{"formula": "intermetallic TaRuIrPt", "sg": "Pmmm", "xc": "r2SCAN meta-GGA", "electrons per atom (filled shells, Ta 5d)": 3.8, "band centre from the Fermi level (filled shells, Ta 5d) [eV]": -3.65, "electrons per atom (filled shells, Ru 4d)": 7.3, "band centre from the Fermi level (filled shells, Ru 4d) [eV]": -2.78, "electrons per atom (filled shells, Ir 5d)": 7.9, "band centre from the Fermi level (filled shells, Ir 5d) [eV]": -3.53}
{"formula": "sodium copper scandium fluoride Na2CuScF7", "sg": "Pnma", "xc": "r2SCAN+U", "electrons per atom (filled shells, Cu 3d)": 9.1, "band centre from the valence band top (filled shells, Cu 3d) [eV]": -2.90, "electrons per atom (filled shells, Sc 3d)": 1.0, "band centre from the valence band top (filled shells, Sc 3d) [eV]": -3.37, "electrons per atom (filled shells, F 2p)": 5.7, "band centre from the valence band top (filled shells, F 2p) [eV]": -2.77}
{"formula": "RbZn2In2F7", "sg": "R32", "xc": "r2SCAN meta-GGA", "electrons per atom (filled shells, In 5p)": 0.7, "band centre from the valence band top (filled shells, In 5p) [eV]": -3.66, "electrons per atom (filled shells, F 2p)": 5.7, "band centre from the valence band top (filled shells, F 2p) [eV]": -5.41}
{"formula": "Ru5Y2SiB2", "sg": "P4/mbm", "xc": "r2SCAN meta-GGA", "electrons per atom (filled shells, B 2p)": 2.4, "band centre from the Fermi level (filled shells, B 2p) [eV]": -3.57}
{"formula": "CsNiC2N2Br", "sg": "I4/mmm", "xc": "r2SCAN meta-GGA", "electrons per atom (filled shells, Cs 5p)": 6.0, "band centre from the valence band top (filled shells, Cs 5p) [eV]": -7.62, "electrons per atom (filled shells, Ni 3d)": 8.5, "band centre from the valence band top (filled shells, Ni 3d) [eV]": -2.14, "electrons per atom (filled shells, C 2p)": 2.5, "band centre from the valence band top (filled shells, C 2p) [eV]": -4.59}
{"formula": "ruthenium oxide RuO2", "sg": "P21/c", "xc": "r2SCAN meta-GGA", "electrons per atom (filled shells, Ru 4d)": 6.0, "band centre from the Fermi level (filled shells, Ru 4d) [eV]": -3.77, "electrons per atom (filled shells, O 2p)": 4.8, "band centre from the Fermi level (filled shells, O 2p) [eV]": -5.02}
{"formula": "Tl2PbSnCl6", "sg": "P21/c", "xc": "r2SCAN+rVV10", "electrons per atom (filled shells, Sn 5s)": 1.9, "band centre from the valence band top (filled shells, Sn 5s) [eV]": -5.01, "electrons per atom (filled shells, Sn 5p)": 1.3, "electrons per atom (filled shells, Cl 3p)": 5.4, "band centre from the valence band top (filled shells, Cl 3p) [eV]": -3.09}
{"formula": "VCrAsO6", "sg": "P42nm", "xc": "r2SCAN+U", "electrons per atom (filled shells, As 4p)": 1.1, "band centre from the valence band top (filled shells, As 4p) [eV]": -6.75, "electrons per atom (filled shells, O 2p)": 4.9, "band centre from the valence band top (filled shells, O 2p) [eV]": -3.88}
{"formula": "Ca5In4Al", "sg": "P4/mmm", "xc": "r2SCAN meta-GGA", "electrons per atom (filled shells, In 5s)": 1.6, "band centre from the Fermi level (filled shells, In 5s) [eV]": -5.30, "electrons per atom (filled shells, In 5p)": 2.7, "band centre from the Fermi level (filled shells, In 5p) [eV]": -1.59, "electrons per atom (filled shells, Al 3p)": 2.7, "band centre from the Fermi level (filled shells, Al 3p) [eV]": -1.49}
{"formula": "intermetallic BaSr3Ga2", "sg": "Pmc21", "xc": "r2SCAN meta-GGA", "electrons per atom (filled shells, Ba 5p)": 6.0, "band centre from the Fermi level (filled shells, Ba 5p) [eV]": -14.17, "electrons per atom (filled shells, Ga 4s)": 1.7, "band centre from the Fermi level (filled shells, Ga 4s) [eV]": -5.49, "electrons per atom (filled shells, Ga 4p)": 3.3, "band centre from the Fermi level (filled shells, Ga 4p) [eV]": -0.81}
{"formula": "intermetallic ScZrCoCu", "sg": "F-43m", "xc": "r2SCAN meta-GGA", "electrons per atom (filled shells, Cu 3d)": 9.6, "band centre from the Fermi level (filled shells, Cu 3d) [eV]": -3.43}
{"formula": "MnOF", "sg": "R-3m", "xc": "r2SCAN+U", "electrons per atom (filled shells, Mn 3d)": 4.9, "band centre from the valence band top (filled shells, Mn 3d) [eV]": -3.19, "electrons per atom (filled shells, O 2p)": 5.0, "band centre from the valence band top (filled shells, O 2p) [eV]": -2.94, "electrons per atom (filled shells, F 2p)": 5.7, "band centre from the valence band top (filled shells, F 2p) [eV]": -4.24}